DFT results

Formula, Symmetry, Method, Result
Fe2MnPd9, P4/mmm, DFT-r2SCAN, "plasma energy ħω_p 4.96 eV; root mean square (RMS) electron velocity on the Fermi surface 4.88 ×10⁵ m/s; ρ_0λ product 12.8 ×10⁻¹⁶ Ω m²; ħω_p,min 4.79 eV; maximum Drude plasma frequency 5.05 eV; resistivity × MFP along the best axis 12.2 ×10⁻¹⁶ Ω m²"
C13H8Br3NO, P-1, r²SCAN+rVV10, H–O nearest-neighbor distance 1.02 Å; C–H nearest-neighbor distance 1.08 Å; C–N nearest-neighbor distance 1.29 Å; C–O nearest-neighbor distance 1.33 Å; shortest C–C distance 1.38 Å; C–Br nearest-neighbor distance 1.89 Å